Computed values

formula	space group	case	theory	remark	result
Ca2CrP3	P-1	-3% biaxial strain in the (001) plane	DFT (r2SCAN)	-	d_max from Cr to its first coordination shell 2.225 Å; out-of-plane strain normal to (001) 1.853 %
WCrNi	Imma	+1% biaxial strain in the (010) plane	DFT (r2SCAN)	-	d_max from Cr to its first coordination shell 2.385 Å; out-of-plane strain normal to (010) -1.045 %
orthorhombic Cr3Fe5	Cmmm, no. 65	+1% biaxial strain in the (001) plane	DFT (PBEsol)	doubtful	d_max from Cr to its first coordination shell 2.513 Å; out-of-plane strain normal to (001) -1.194 %
orthorhombic Cr2Co3Ir3	Fmmm, no. 69	-	DFT (PBEsol)	doubtful	d_max from Cr to its first coordination shell 2.591 Å
orthorhombic CrSb2 (chromium diantimonide)	Pnn2, no. 34	-1% uniaxial strain along [100]	DFT (PBEsol)	-	d_max from Cr to its first coordination shell 2.688 Å; mean lateral strain ε_lat 0.330 %